Calculated properties

r2SCAN predicts that Zn migration by the interstitial mechanism in SnO2 in P42/mnm (rutile, charge +2) (remark: The lowest form's or the saddle's largest moves, in the smaller cell and then in HSE06, add up to over 0.8 Å, so HSE06's value is less sure) has a migration energy (Em) parallel to [0 0 1] of 0.01 eV and a 3D migration energy Em (upper bound) of 2.02 eV. PBE0 predicts that the indium-lutetium pair (InHf–LuHf) in m-hafnium oxide has a binding energy (In_Hf (q = -1) + Lu_Hf (q = -1) → (In_Hf–Lu_Hf) (q = -2), isolated defects minus complex) of -0.16 eV. DD-RSH-CAM gives an yttrium antisite on the arsenic site (YAs) in zircon-type yttrium arsenate in I4_1/amd, #141 a transition level (4+/3+) above Ev of 1.52 eV, a transition level (4+/3+) below Ec of 6.63 eV, a double acceptor level (1-/2-) above Ev of 4.03 eV and a double acceptor level (1-/2-) below Ec of 4.12 eV. HSE06 gives the (112) surface of Hf2 In1 Pt2 Sb1 in I-42d, #122 (2 Hf termination above 2 Pt, from the bulk band edges) an E_vac − E_VBM of 3.83 eV. r²SCAN+rVV10 with HSE06 band edges predicts that fluorine substituting for sulfur (FS) in Mg1 P1 S2 Se1 in C2/m, #12 has a zero-phonon line energy E_ZPL for capture of an electron by the defect with charge 0 of 2.21 eV, a Franck–Condon shift for electron capture at charge 0 of 0.77 eV, a mean energy of the phonons coupled to electron capture by a center of charge 0 of 40 meV, a lower-bound Huang-Rhys factor for capture of an electron by the defect with charge 0 of 19.5, a classical barrier height Eb for radiationless electron capture at defect charge 0 of 0.67 eV and a peak emission energy Eem for electron capture at charge 0 (if radiative) of 1.44 eV. r²SCAN with HSE06 band edges predicts that erbium substituting for zirconium (ErZr) in zirconia (ZrO2) in Pca2_1, #29 has an emission bandwidth at 300 K for electron capture by a center of charge 0 of 0.63 eV. r2SCAN predicts that the lithium–vacancy pair moving on the zinc sublattice in zinc oxide (ZnO) (wurtzite, q=-3) (remark: The guest and the vacancy have formal charges of one sign, so they may repel, and be kept together only by the definition; this method missed its lab check) has an E_mig (within the (0 0 1) plane) of 1.05 eV. r²SCAN+rVV10 predicts that Pd2 Pt1 Se6 in C2/m, #12 has an ionisation energy of the monolayer of 5.78 eV, a χ (monolayer) of 4.80 eV, a layer thickness d (between outermost atomic centres) of 2.67 Å, a monolayer strain on release from the crystal of -0.3 %, a center-to-center distance between adjacent layers in the bulk of 5.70 Å and a closest atomic contact between neighboring layers of 3.71 Å. r2SCAN predicts that a dilute solid solution of zinc in antiperovskite Sc3InN (remark: it replaces In) has a solution energy at the solubility limit of -0.13 eV and a solute relaxation volume of -4.3 Å³ per solute atom. r²SCAN with HSE06 band edges gives Sn on Bi's site in Bi3InMo2O12 in C2/c (site 4e at 0 0.16 0.25) a zero-phonon line energy E_ZPL for capture of an electron by the defect with charge 0 of 2.02 eV, a Franck–Condon shift for electron capture at charge 0 of 0.80 eV, a mean energy of the phonons coupled to electron capture by a center of charge 0 of 57 meV, a lower-bound Huang-Rhys factor for capture of an electron by the defect with charge 0 of 14.2, a classical barrier height Eb for radiationless electron capture at defect charge 0 of 0.46 eV and a peak emission energy Eem for electron capture at charge 0 (if radiative) of 1.21 eV. HSE06 gives the (010) surface of Mg3Se2S in Cc (ending in Mg2SeS over Mg2SeS, from the bulk band edges) an EA of 3.07 eV. r2SCAN gives the (101) surface of B2 C2 Y1 in P4/mbm, #127 (a half-occupied layer of Y termination above BC) a surface relaxation Δz of the outer Y atoms (relative to the slab center, outward positive) of -0.19 Å.